r2SCAN gives tetragonal Hf-Ag compound Hf₂Ag (I4/mmm, no. 139) an interband imaginary permittivity ε″ at 3 eV of 20 and an interband imaginary permittivity ε″ at 5 eV of 6.1.